DFT results

near-interface interstitial H atom in the Al2O3-on-GaN(0001) stack, 2.0 Å into the amorphous Al2O3 from interface 2, the N face, (000-1), of GaN against Al2O3, bonded to 1 O at charge +1, bonded to 2 Al at charge -1
functional: HISS
remark: one site in one model; its depth differs with its charge; the same calculation in HSE06 missed its lab check
thermodynamic charge-state transition energy (+1/-1) from the valence band top of GaN: 3.04 eV

Ga dangling bond (backed by three N) with added Cl near the interface of SiO2 on the polar faces of GaN, 0.7 Å into the GaN from interface 1, the Ga face, (0001), of GaN against SiO2
functional: TASK
remark: one site in one model; one charge is only metastable; a lower structure may be missing; the passivant also bonds to other atoms; the same calculation in HSE06 missed its lab check
thermodynamic charge-state transition energy (+1/0) from the valence band top of GaN: -0.60 eV